Al1 Ba1 Zn2 [#166] was studied in GGA-PBEsol (remark: without LO-TO splitting), where its top zone-centre optical mode equals 286 cm^-1. Within HISS, Mg2Sn2P3As [C2] is found to have a theoretical E$_g$ (direct) of 2.386 eV, a directionally averaged hole effective mass (harmonic mean) of 0.323 m_e, a modulus of rigidity (Hill average) of 31.25 GPa, a VRH-averaged elastic modulus E of 80.81 GPa, a Hill-averaged Poisson ratio of 0.293 and an aggregate compressional wave velocity V$_P$ of 5.346 km/s. Ge2 W1 [#139] (+2% (001) biaxial strain) was studied in r²SCAN, where its cell volume per atom equals 15.5 Å³/atom. Within GGA-PBEsol, Sr2CdP2 [Cmc21] (remark: doubtful) is found to have a one-third of the trace of the high-frequency dielectric tensor of 9.446 and a n$_{avg}$ (long-wavelength limit, mean over directions) of 3.073. Within HISS, CsLaIn2Br6 [R3] is found to have a cell volume per atom of 43.8 Å³/atom. orthorhombic LaTaO$_4$ was studied in HSE, where its theoretical electronic band gap equals 4.99 eV. Within WC, As2 B3 Sb1 [#119] (+2% biaxial strain in (001), no Poisson relaxation) is found to have a strain energy of 10.64 meV atom⁻¹ and a mean in-plane stress (negative in compression) of 5.655 GPa. Within HSE, CuS [P42/mmc] is found to have a theoretical electronic band gap of 0.00 eV. Fe1 Hf2 Mo1 [#225] was studied in HSEsol, where its cell volume per atom equals 16.3 Å³/atom. Within HISS, Ag1 Cs4 Cu3 [#25] (+1% (001) biaxial strain) is found to have a theoretical electronic band gap of 0.00 eV. Ir1 Ni1 Sr1 Zn1 [#160] was studied in HSE (remark: doubtful: it includes the strain energy of another functional's geometry), where its E$_{form}$ equals -0.20 eV atom⁻¹. Within PET-OMat-S (machine-learned potential), InAgSeTe [R-3m] is found to have an E$_{form}$ of -0.25 eV atom⁻¹.